anatase (titanium(IV) oxide), Co atom occupying a Ti lattice site (Co_Ti), net spin 4 μB at charge -1 and 3 μB at charge -2; DD-r²SCAN; offset ΔQ of the potential energy curve minima for charge states -1 and -2: 1.37 amu^½ Å; maximum displacement of any atom between the q = -1 and q = -2 geometries: 0.14 Å
alpha-aluminum(III) oxide (R3̄c, No. 167), vanadium atom occupying an Al lattice site, net spin 2 μB at charge 0 and 3 μB at charge -1; DFT (r2SCAN); offset ΔQ of the potential energy curve minima for charge states 0 and -1: 0.94 amu^½ Å; maximum displacement of any atom between the q = 0 and q = -1 geometries: 0.08 Å
diamond-cubic germanium, Si-vacancy complex (V_Ge–Si_Ge), net spin 2 μB at charge -2 and 1 μB at charge -3; HISS (remark: the spin is unsure; the pair isn't bound at some charges); offset ΔQ of the potential energy curve minima for charge states -2 and -3: 2.72 amu^½ Å; maximum displacement of any atom between the q = -2 and q = -3 geometries: 0.14 Å
3C-carborundum (F4̄3m, No. 216), Rh atom occupying a Si lattice site (Rh_Si), net spin 1 μB at charge 0 and 2 μB at charge -1; DFT (r2SCAN) (remark: one charge would lose its carrier to a band); offset ΔQ of the potential energy curve minima for charge states 0 and -1: 0.65 amu^½ Å; maximum displacement of any atom between the q = 0 and q = -1 geometries: 0.05 Å
InGaZnO₄ (indium gallium zinc oxide) (P2/m, No. 10), O–Al complex (Oᵢ–Al_Zn), with its cations ordered, net spin 0 μB at charge +1 and 1 μB at charge 0, in a metastable form at charge +1; hybrid DFT (HSE06) (remark: one charge is never the lowest (negative U)); offset ΔQ of the potential energy curve minima for charge states +1 and 0: 4.71 amu^½ Å; maximum displacement of any atom between the q = +1 and q = 0 geometries: 0.61 Å
w-aluminium nitride, Re atom occupying an Al lattice site (Re_Al), net spin 1 μB at charge +1 and 0 μB at charge 0; DFT (r2SCAN); offset ΔQ of the potential energy curve minima for charge states +1 and 0: 1.99 amu^½ Å; maximum displacement of any atom between the q = +1 and q = 0 geometries: 0.13 Å
diamond cubic Si (Fd-3m), N on Si's site next to Sn on Si's site, net spin 1 μB at charge 0 and 0 μB at charge -1; HISS; offset ΔQ of the potential energy curve minima for charge states 0 and -1: 2.61 amu^½ Å; maximum displacement of any atom between the q = 0 and q = -1 geometries: 0.26 Å
an O vacancy near the interface of HfO2/SiO2 on Si(001), 4.6 Å into the amorphous HfO2 from interface 3, the second interface of SiO2 with HfO2, at a site bonded to 3 Hf; hybrid DFT (HSE06) (remark: one site in one model; includes a wider rearrangement of the stack; not converged with the cell's size; a lower structure may be missing; this method missed its lab check; includes rebonding); total mass-weighted displacement, +2/0: 39.6 amu^½ Å
monoclinic HfO2 (P21/c), vacancy of Hf next to a vacancy of O, on the O site with 3 Hf neighbours at a mean 2.08 Å, net spin 1 μB at charge +1 and 0 μB at charge 0; HISS; offset ΔQ of the potential energy curve minima for charge states +1 and 0: 4.66 amu^½ Å; maximum displacement of any atom between the q = +1 and q = 0 geometries: 0.42 Å
rhombohedral lanthanum aluminium oxide, La vacancy (V_La), net spin 5 μB at charge +2 and 4 μB at charge +1; HISS; offset ΔQ of the potential energy curve minima for charge states +2 and +1: 3.41 amu^½ Å; maximum displacement of any atom between the q = +2 and q = +1 geometries: 0.25 Å
h-boron nitride (P6₃/mmc, No. 194), H interstitial defect (Hᵢ), net spin 0 μB at charge +1 and 1 μB at charge 0; DD-r²SCAN (remark: one charge is never the lowest (negative U)); offset ΔQ of the potential energy curve minima for charge states +1 and 0: 2.14 amu^½ Å; maximum displacement of any atom between the q = +1 and q = 0 geometries: 0.58 Å
zincblende cadmium(II) telluride, Re atom occupying a Cd lattice site (Re_Cd), net spin 0 μB at charge +1 and 1 μB at charge 0, in a metastable form at charge 0; DFT (r2SCAN) (remark: a lower electronic state was found); offset ΔQ of the potential energy curve minima for charge states +1 and 0: 4.31 amu^½ Å; maximum displacement of any atom between the q = +1 and q = 0 geometries: 0.18 Å
rutile SnO2 (P42/mnm), Mo on Sn's site, net spin 1 μB at charge +1 and 2 μB at charge 0; DD-r²SCAN; offset ΔQ of the potential energy curve minima for charge states +1 and 0: 1.13 amu^½ Å; maximum displacement of any atom between the q = +1 and q = 0 geometries: 0.09 Å
2H-WSe2 (P63/mmc), Cl on Se's site, net spin 0 μB at charge +1 and 1 μB at charge 0; hybrid DFT (HSE06); offset ΔQ of the potential energy curve minima for charge states +1 and 0: 2.77 amu^½ Å; maximum displacement of any atom between the q = +1 and q = 0 geometries: 0.26 Å
cubic yttrium sesquioxide (Ia3̄, No. 206), F atom occupying an O lattice site (F_O), net spin 1 μB at charge 0 and 0 μB at charge -1, in a metastable form at charge -1; DD-r²SCAN; offset ΔQ of the potential energy curve minima for charge states 0 and -1: 2.15 amu^½ Å; maximum displacement of any atom between the q = 0 and q = -1 geometries: 0.13 Å
O vacancy near the interface of Hf₀.₅Zr₀.₅O₂/SiO₂ on the (001) surface of Si, 2.7 Å into the amorphous Hf0.5Zr0.5O2 from interface 2, the first interface of SiO2 with Hf0.5Zr0.5O2, at a site bonded to 1 Hf + 2 Zr; hybrid DFT (HSE06) (remark: one site in one model; a metastable level; this method missed its lab check); total mass-weighted displacement, +1/0: 3.9 amu^½ Å
beta-Si3N4 (P63/m), Mg on Si's site next to Si on N's site, on the N site with 3 Si neighbours at a mean 1.73 Å, net spin 0 μB at charge +1 and 1 μB at charge 0; DFT (r2SCAN); offset ΔQ of the potential energy curve minima for charge states +1 and 0: 2.13 amu^½ Å; maximum displacement of any atom between the q = +1 and q = 0 geometries: 0.26 Å
zincblende gallium monophosphide, Si atom occupying a P lattice site (Si_P), net spin 1 μB at charge 0 and 0 μB at charge -1; hybrid DFT (HSE06); offset ΔQ of the potential energy curve minima for charge states 0 and -1: 1.30 amu^½ Å; maximum displacement of any atom between the q = 0 and q = -1 geometries: 0.07 Å
antiferrodistortive strontium titanium trioxide, Mg atom occupying a Ti lattice site (Mg_Ti), net spin 0 μB at charge 0 and 1 μB at charge -1, in a metastable form at charge -1; HISS (remark: one charge is never the lowest (negative U); depends on the cell's size; may include a distortion of the host itself); offset ΔQ of the potential energy curve minima for charge states 0 and -1: 5.97 amu^½ Å; maximum displacement of any atom between the q = 0 and q = -1 geometries: 1.18 Å
alpha-quartz SiO2 (P3221), C on Si's site next to a vacancy of O, net spin 0 μB at charge 0 and 1 μB at charge -1, in a metastable form at charge -1; hybrid DFT (HSE06); offset ΔQ of the potential energy curve minima for charge states 0 and -1: 5.14 amu^½ Å; maximum displacement of any atom between the q = 0 and q = -1 geometries: 0.59 Å
O dangling bond (backed by one Al) near the interface of amorphous Al₂O₃ on monolayer WSe₂, 1.2 Å into the amorphous Al2O3 from interface 2; HSE06+D3(BJ) (remark: one site in one model; one charge is only metastable; includes a wider rearrangement of the stack; not converged with the cell's size; this method missed its lab check; includes rebonding); total mass-weighted displacement, +1/0: 6.9 amu^½ Å
ordered Hf₀.₅Zr₀.₅O₂ (Pc, No. 7), H–F complex (Hᵢ–F_O), on the O site with 1 Hf + 2 Zr neighbours at a mean 2.11 Å, net spin 1 μB at charge -1 and 0 μB at charge -2; hybrid DFT (HSE06) (remark: one charge is never the lowest (negative U)); offset ΔQ of the potential energy curve minima for charge states -1 and -2: 7.87 amu^½ Å; maximum displacement of any atom between the q = -1 and q = -2 geometries: 1.01 Å
bixbyite diindium trioxide (Ia3̄, No. 206), vacancy–Ga complex (V_In–Ga_In), on the In site with 6 O neighbours at a mean 2.18 Å and the In site with 6 O neighbours at a mean 2.19 Å, net spin 1 μB at charge -2 and 0 μB at charge -3, in a metastable form at charge -2; DFT (r2SCAN) (remark: one charge is never the lowest (negative U)); offset ΔQ of the potential energy curve minima for charge states -2 and -3: 2.14 amu^½ Å; maximum displacement of any atom between the q = -2 and q = -3 geometries: 0.14 Å
cubic Sc2O3 (Ia-3), vacancy of Sc, on the Sc site with 6 O neighbours at a mean 2.12 Å, net spin 0 μB at charge +1 and 1 μB at charge 0; hybrid DFT (HSE06) (remark: the spin is unsure; may be a broken-symmetry spin state); offset ΔQ of the potential energy curve minima for charge states +1 and 0: 2.02 amu^½ Å; maximum displacement of any atom between the q = +1 and q = 0 geometries: 0.17 Å
interstitial O near the interface of Al2O3 on cation-terminated In0.5Ga0.5As(001), 3.0 Å into the In0.5Ga0.5As from interface 2, the lower cation-terminated (001) face of In0.5Ga0.5As against Al2O3, bonded to 1 As + 1 Ga at charge 0, bonded to 2 Al + 1 Ga at charge -2; hybrid DFT (HSE06) (remark: one site in one model; one charge is only metastable; its depth differs with its charge; this method missed its lab check; includes rebonding); total mass-weighted displacement, 0/-2: 20.6 amu^½ Å
a Si vacancy near the interface of SiO2 on 4H-SiC(1-100), 2.1 Å into the 4H-SiC from interface 2, at a site bonded to 4 C; hybrid DFT (HSE06) (remark: one site in one model; the defect moves or rebonds away from this site; includes a wider rearrangement of the stack; this method missed its lab check; includes rebonding); total mass-weighted displacement, 0/-2: 15.7 amu^½ Å
zircon-type hafnium(IV) silicate, Bi atom occupying a Hf lattice site (Bi_Hf), net spin 1 μB at charge 0 and 0 μB at charge -1; DFT (r2SCAN); offset ΔQ of the potential energy curve minima for charge states 0 and -1: 1.35 amu^½ Å; maximum displacement of any atom between the q = 0 and q = -1 geometries: 0.07 Å